DFT results

At the PBEsol on r2SCAN+rVV10 geometries level, a freestanding (011)-oriented Hf₀.₅Zr₀.₅O₂ thin film 12 cation layers thick, cut from the ferroelectric orthorhombic Pca2_1 phase (polar axis c, Hf and Zr in alternate planes, with 1 × (F⁻ added on the positive face and O replaced by F on the negative face) per 37 Å² cell) (remark: not checked against measurements) shows a surface energy γ (mean of both faces, relative to the crystal and free HF and H2O at 0 K) of 0.9 J m-2, an energy above the monoclinic bulk (space group P21/c), with HF and H₂O referenced to the free molecules at 0 K of 229.7 meV per cation, an energy of the uncleaved crystal above the bulk monoclinic phase (space group P21/c) of 55.2 meV per cation and a vacuum level difference between the polar faces (positive minus negative) of 2.02 eV.